First-principles data

r2SCAN meta-GGA predicts that NaBaAgSnTeS₃ (#1) has a density of 4.523 g/cm³, a mean distance to the nearest neighbour of 2.609 Å, a lattice constant a of 6.470 Å, a lattice constant b of 6.528 Å, a lattice constant c of 6.762 Å and a mean distance from S to its 3 nearest neighbours of 2.622 Å.

r2SCAN meta-GGA gives Ga₃Al₂AsP₄ (#44) a density of 3.680 g/cm³, a mean distance to the nearest neighbour of 2.377 Å, a lattice constant a of 3.893 Å, a lattice constant b of 3.893 Å, a lattice constant c of 27.50 Å and a mean distance from the P site to its 4 nearest neighbours of 2.372 Å.